DFT results

EAM (force field) predicts that the (100) facet of D022 TaPd₃ (space group I4/mmm, No. 139) (3.9 Å thick film) has a γ_surf of 1.69 J/m².